Ba3Gd(BO3)3 (R-3) by r²SCAN shifted to the HSE06 gap -> ordinary index no at 589 nm (E ⊥ c) 1.75, refractive index along the c axis at 589 nm 1.76
Mn2SrO4 (Pbcm, no. 57) by r²SCAN+U shifted to the HSE06 gap -> index of refraction for a-polarized light (589 nm) 2.10, nb(589 nm) 2.20, refractive index along the c axis at 589 nm 2.25
C12H16CuN4O4 (P21/c) by r²SCAN+rVV10 shifted to the HSE06 gap -> 589 nm refractive index for polarization 29° off the c-axis 1.60, nb(589 nm) 1.61, n (λ = 589 nm, E at 44° to a) 1.67
Sr3BiN (P63/mmc) by r²SCAN+rVV10 shifted to the HSE06 gap -> ordinary index no at 589 nm (E ⊥ c) 3.71, refractive index along the c axis at 589 nm 3.45
PdMnBr6 (C2/m, no. 12) by r²SCAN+U+rVV10 shifted to the HSE06 gap -> 589 nm refractive index for polarization 47° off the c-axis 2.88, nb(589 nm) 3.14, n (λ = 589 nm, E at 28° to a) 3.92
CsPbI2Br (I4/mcm) by r²SCAN shifted to the HSE06 gap+SOC -> ordinary index no at 589 nm (E ⊥ c) 2.78, refractive index along the c axis at 589 nm 2.48
CrPSe3S (C2/m) by r²SCAN+rVV10 shifted to the HSE06 gap -> refractive index along the c axis at 589 nm 2.82, nb(589 nm) 3.54, index of refraction for a-polarized light (589 nm) 3.73
AsI3 (R-3, no. 148) by r²SCAN shifted to the HSE06 gap+SOC -> ordinary index no at 589 nm (E ⊥ c) 3.39, refractive index along the c axis at 589 nm 3.13 [observed: refractive index 2.59 (D0_5 type, single crystal, in the basal plane), refractive index 2.23 (D0_5 type, single crystal, along c)]